{"compound": "Si0.5Ge0.5(100)-(2×1) with its dimer atoms each bearing one H", "system": "etch step (*Ge)2(*SiH)GeH + H2O(g) + H2O(g) → (*Ge)2(*SiH)Ge(OH) + H2(g) + H2O(g) (H2O replacing H, with a second H2O as the proton's relay), 1.22 nm² supercell", "method": "transition-state theory on rev-vdW-DF2//r²SCAN+rVV10", "remark": "r2SCAN+rVV10 missed its lab check on barriers; one random arrangement of the alloy", "log10 of the rate constant of crossing the barrier in s⁻¹ (from the adsorbed state, 25 °C)": -12.7, "log10 of the rate constant of crossing the barrier in s⁻¹ (from the adsorbed state, 250 °C)": -2.9, "log10 of the rate constant of crossing the barrier in s⁻¹ (from the adsorbed state, 600 °C)": 2.3}
{"compound": "otherwise H-covered Ge(001)-2×1", "system": "reaction SiH2* → Si* + H2(g) (elimination from an adsorbed fragment; the group's H leaves with one of its own H atoms) bridging neighbouring atoms of two dimers in one row (Ge and Ge), 2.56 nm² cell", "method": "transition-state theory on ωB97M-V//r²SCAN+rVV10", "remark": "not checked against measurements", "log10 of the rate constant of crossing the barrier in s⁻¹ (300 °C)": -4.2, "log10 of the rate constant of crossing the barrier in s⁻¹ (400 °C)": -1.5, "log10 of the rate constant of crossing the barrier in s⁻¹ (500 °C)": 0.5}
{"compound": "H-covered Si(001)-(2×1) with unrebonded SB step edges, apart from the reacting sites", "system": "reaction SiH2CH3* + H* → SiH2* + CH4(g) (elimination from an adsorbed fragment; the group's CH3 leaves with the other site's H) at two neighbouring atoms of a step's edge (Si-SiH2CH3 and Si-H), 4.73 nm² supercell", "method": "transition-state theory on rev-vdW-DF2//r²SCAN+rVV10", "remark": "not checked against measurements", "log10 of the rate constant of crossing the barrier in s⁻¹ (400 °C)": -7.7, "log10 of the rate constant of crossing the barrier in s⁻¹ (600 °C)": -3.1, "log10 of the rate constant of crossing the barrier in s⁻¹ (800 °C)": -0.1, "log10 of the rate constant of crossing the barrier in s⁻¹ (1000 °C)": 1.9}
{"compound": "α-phase Al2O3(0001) surface after hydroxylation, with an areal density of bridging OH of 15.3 nm⁻²", "system": "reaction O-H* + SiPh(OMe)3 → O-SiPh(OMe)2* + MeOH (first ligand exchange), 1.37 nm² supercell", "method": "transition-state theory on HSE06-D3(BJ)//r²SCAN+rVV10", "remark": "r2SCAN+rVV10 missed its lab check on barriers; a higher saddle may lie on the way", "log10 of the rate constant of crossing the barrier in s⁻¹ (from the adsorbed state, 100 °C)": -4.4, "log10 of the rate constant of crossing the barrier in s⁻¹ (from the adsorbed state, 200 °C)": -0.9, "log10 of the rate constant of crossing the barrier in s⁻¹ (from the adsorbed state, 300 °C)": 1.4, "log10 of the rate constant of crossing the barrier in s⁻¹ (from the adsorbed state, 400 °C)": 3.0}
{"compound": "α-cristobalite SiO2(101) slab bearing 4.9 NH2 groups per square nanometer of surface", "system": "reaction N-H* + Hf(NEtMe)4 → N-Hf(NEtMe)3* + HNEtMe (first ligand exchange), 1.63 nm² supercell", "method": "transition-state theory on r²SCAN+rVV10", "remark": "this method missed its lab check on barriers; the surface is metastable, as it has a lower form", "log10 of the rate constant of crossing the barrier in s⁻¹ (from the adsorbed state, 100 °C)": 5.8, "log10 of the rate constant of crossing the barrier in s⁻¹ (from the adsorbed state, 200 °C)": 7.2, "log10 of the rate constant of crossing the barrier in s⁻¹ (from the adsorbed state, 300 °C)": 8.1, "log10 of the rate constant of crossing the barrier in s⁻¹ (from the adsorbed state, 400 °C)": 8.7}
{"compound": "β-Si3N4(0001) with 6.0 Si-H and 6.0 NH per nm²", "system": "etch step (*N)2(*NH)SiH + HF(g) + H2O(g) → (*N)2(*NH)SiF + H2(g) + H2O(g) (HF replacing H, with H2O as the proton's relay), 1.50 nm² cell", "method": "transition-state theory on r²SCAN+rVV10", "remark": "this method missed its lab check on barriers", "log10 of the rate constant of crossing the barrier in s⁻¹ (from the adsorbed state, 25 °C)": -13.6, "log10 of the rate constant of crossing the barrier in s⁻¹ (from the adsorbed state, 250 °C)": -2.8, "log10 of the rate constant of crossing the barrier in s⁻¹ (from the adsorbed state, 600 °C)": 2.9}
{"compound": "otherwise unpassivated Si(001)-(2×1)", "system": "reaction Cl* + H* → HCl(g) (recombinative desorption) at neighbouring atoms of two dimers in one row (Si-Cl and Sn-H), 2.36 nm² supercell", "method": "transition-state theory on RPBE//r²SCAN+rVV10", "remark": "r2SCAN+rVV10 missed its lab check on barriers; a state with two lone dangling bonds may have a lower, spin-polarized form; the saddle may be that of another motion", "log10 of the rate constant of crossing the barrier in s⁻¹ (400 °C)": 3.2, "log10 of the rate constant of crossing the barrier in s⁻¹ (600 °C)": 5.7, "log10 of the rate constant of crossing the barrier in s⁻¹ (800 °C)": 7.3, "log10 of the rate constant of crossing the barrier in s⁻¹ (1000 °C)": 8.3}
{"compound": "AlN(10-10) with Al-NH2 and N-H surface groups, one on each top Al and N atom", "system": "reaction N-H* + N-AlMe2* → (N)2AlMe* + CH4 (later ligand exchange; following N-H* + AlMe3 → N-AlMe2* + CH4; the grafted Al is bonded to one N and one NH2 of the surface), 0.93 nm² supercell", "method": "transition-state theory on HSE06-D3(BJ)//r²SCAN+rVV10", "remark": "r2SCAN+rVV10 missed its lab check on barriers; a higher saddle may lie on the way; a lower path may exist", "log10 of the rate constant of crossing the barrier in s⁻¹ (100 °C)": -7.5, "log10 of the rate constant of crossing the barrier in s⁻¹ (200 °C)": -3.2, "log10 of the rate constant of crossing the barrier in s⁻¹ (300 °C)": -0.4, "log10 of the rate constant of crossing the barrier in s⁻¹ (400 °C)": 1.6}
{"compound": "otherwise H-passivated 4H-SiC(0001) surface with bilayer-high steps", "system": "reaction PH2* → PH* + H* (decomposition of an adsorbed fragment; the group's H moves to a surface C atom that is two bonds from its site) at two neighbouring atoms of a step's edge (C-PH2 and bare C), 2.62 nm² supercell", "method": "transition-state theory on ωB97M-V//r²SCAN+rVV10 with a CCSD(T) cluster correction", "remark": "r2SCAN+rVV10 missed its lab check on barriers", "log10 of the rate constant of crossing the barrier in s⁻¹ (from the start of the path, 1100 °C)": 10.7, "log10 of the rate constant of crossing the barrier in s⁻¹ (from the start of the path, 1350 °C)": 11.0, "log10 of the rate constant of crossing the barrier in s⁻¹ (from the start of the path, 1600 °C)": 11.3}
{"compound": "H-covered Si0.75Ge0.25(001)-2×1", "system": "reaction H* + H* → H2(g) (recombinative desorption) at the two atoms of one dimer (Si-H and Si-H), 2.41 nm² cell", "method": "transition-state theory on ωB97M-V//r²SCAN+rVV10", "remark": "r2SCAN+rVV10 missed its lab check on barriers; one random arrangement of the alloy", "log10 of the rate constant of crossing the barrier in s⁻¹ (400 °C)": -7.9, "log10 of the rate constant of crossing the barrier in s⁻¹ (600 °C)": -3.0, "log10 of the rate constant of crossing the barrier in s⁻¹ (800 °C)": 0.1, "log10 of the rate constant of crossing the barrier in s⁻¹ (1000 °C)": 2.2}
{"compound": "(2×1) oxygen-covered Mo(110) surface at half-monolayer coverage in threefold sites", "system": "reaction H2S → SH* + H* (dissociative adsorption), 1.12 nm² supercell", "method": "transition-state theory on r²SCAN+rVV10", "remark": "this method missed its lab check on barriers", "log10 of the rate constant of crossing the barrier in s⁻¹ (from the adsorbed state, 100 °C)": 10.9, "log10 of the rate constant of crossing the barrier in s⁻¹ (from the adsorbed state, 200 °C)": 11.2, "log10 of the rate constant of crossing the barrier in s⁻¹ (from the adsorbed state, 300 °C)": 11.5, "log10 of the rate constant of crossing the barrier in s⁻¹ (from the adsorbed state, 400 °C)": 11.6}